Computed values

| crystal | case | method | remark | isotropic hyperfine coupling constant of ¹⁷⁷Hf [MHz] | ¹⁷⁷Hf dipolar HFC A_dip (A∥ = A_iso + 2A_dip) [MHz] |
|---|---|---|---|---|---|
| ferroelectric orthorhombic hafnium(IV) oxide | H at an interstitial site (H_i), charge 0, spin 1/2, about C1 symmetry, nucleus: Hf with 7 O at 2.03 to 2.27 Å, 4.66 Å from the atom with the most spin | PBEsol on HSE06 geometries | hardly checked against measurements for such a metal; this charge is never the stable one; the electron may be partly the host's own; the orbital term is left out, and may be large; the isotropic part lacks core polarization | 21.0 | 0.71 |